Computed values

Within DFT-LDA, cadmium cyanamide (CdCN₂) (R3̄m) (remark: doubtful) is found to have a hole eff. mass (directional harmonic avg.) of 0.812 mₑ.